First-principles data

We ran rev-vdW-DF2 on the band of the Si-Cl stretch of Cl bonded to Si (one mode per cell) at the reacting site after the step SiH3Cl(g) → SiH2Cl* + H* (at the two atoms of one dimer (bare Si and bare Ge)) on clean Si(001)-2×1 (2.4 nm² cell) (remark: not checked against measurements; the product may have lower forms) and found that its IR intensity per cell with the field normal to the surface is 5.3 km/mol. When the band of the Si-O stretch of O bonded to Hf and Si (mixed with the Hf-O stretch of O bonded to Hf and Si; one mode per cell) at the reacting site after the step O-HfCl(OH)2* + H2O → O-Hf(OH)3* + HCl (earlier: HfCl4 binds at O-H and loses Cl as HCl, then H2O replaces the grafted group's Cl with OH, releasing HCl (twice)) on α-cristobalite SiO2(101) surface with 4.9 single silanol groups per nm² (1.6 nm² cell) is calculated with PBEsol (remark: not checked against measurements; the product may have lower forms), the IR intensity per cell with the field normal to the surface is 320 km/mol. We ran PBEsol on the band of the Al-O stretch of OH bonded to two Al (one mode per cell) at the reacting site after the step O-HfCl3* + H2O → O-HfCl2(OH)* + HCl (earlier: HfCl4 binds at O-H and loses Cl as HCl) on hydroxylated α-Al2O3(0001) slab bearing 15.3 bridging OH per square nanometer of surface (1.4 nm² cell) (remark: not checked against measurements; the product may have lower forms; less sure, as it couples to atoms that were held) and found that its IR intensity per cell with the field normal to the surface is 0.9 km/mol. We ran PBEsol on the band of the Mo-O stretch of O bonded to Hf and Mo (one mode per cell) at the reacting site after the step O-MoF5* + H2O → O-MoF4(OH)* + HF (earlier: MoF6 binds at O-H and loses F as HF) on hydroxylated m-HfO2(-111) with 2.3 terminal and 2.3 bridging OH groups per nm² (1.3 nm² cell) (remark: not checked against measurements; other bonds also changed, which the equation doesn't show; the product may have lower forms) and found that its IR intensity per cell with the field normal to the surface is 0.2 km/mol. When the band of the rock of CH2 bonded to C and Zn (mixed with the rock of CH3 bonded to C; one mode per cell) at the reacting site after the step O-H* + ZnEt2 → O-ZnEt* + C2H6 on a-InGaZnO4 (6.9 OH/nm²) (1.2 nm² cell) is calculated with rev-vdW-DF2 (remark: not checked against measurements; one small patch, and a learned potential made the glass; the product may have lower forms), the IR intensity per cell with the field normal to the surface is 0.0 km/mol. We ran rev-vdW-DF2 on the band of the symmetric C-H stretch of CH3 bonded to C (2 modes per cell) at the reacting site after the step SiH3(NiPr2) → SiH3* + NiPr2* on adsorbate-free Ru(0001) (1.0 nm² cell) (remark: not checked against measurements; the product may have lower forms) and found that its IR intensity per cell with the field normal to the surface is 13 km/mol. When the band of the symmetric N-H stretch of hydrogen-bonded NH2 bonded to Si (one mode per cell) at the reacting site after the step N-H* + RuCp2 → N-Ru(C5H5)* + CpH on β-Si3N4(0001) with 6.0 NH2 and 6.0 NH per nm² (1.5 nm² cell) is calculated with rev-vdW-DF2 (remark: not checked against measurements; the product may have lower forms), the IR intensity per cell with the field normal to the surface is 0.9 km/mol. When the band of the symmetric Mo-Si stretch of SiH bonded to three Mo (one mode per cell) at the reacting site after the step SiH3(NiPr2) → SiH3* + NiPr2* on adsorbate-free Mo(110) (1.1 nm² cell) is calculated with r²SCAN+rVV10 (remark: not checked against measurements; the product may have lower forms), the IR intensity per cell with the field normal to the surface is 0.9 km/mol. We ran r²SCAN+rVV10 on the band of the skeletal bend at Si bonded to three F and Ir (mixed with the Ir-Si stretch of Si bonded to three F and Ir; the higher in wavenumber of 2 such; one mode per cell) at the reacting site before the step F* + SiF3* → SiF4 (earlier: SiF4 dissociates at its bond to F) on bare Ir(111) (1.0 nm² cell) (remark: not checked against measurements) and found that its IR intensity per cell with the field normal to the surface is 57 km/mol. When the band of the skeletal bend at N bonded to two C and two W (mixed with the rock of CH3 bonded to N; the highest in wavenumber of 3 such; one mode per cell) at the reacting site after the step SiMe3(NMe2) → SiMe3* + NMe2* on adsorbate-free W(110) (1.1 nm² cell) is calculated with PBEsol (remark: not checked against measurements; the product may have lower forms), the IR intensity per cell with the field normal to the surface is 0.0 km/mol. We ran PBEsol on the band of the Si-O stretch of OH bonded to Si (mixed with the bend of OH bonded to Si; motion of the slab's own bonds; the higher in wavenumber of 2 such; 2 modes per cell) at the reacting site before the step O-H* + MoO2Cl2 → O-MoO2Cl* + HCl on Si0.5Ge0.5(100) with OH at each dimer's Si site and H at its Ge site, arranged on alternate sides of the dimer row (1.2 nm² cell) (remark: not checked against measurements; one random arrangement of the alloy) and found that its IR intensity per cell with the field normal to the surface is 1.5 km/mol.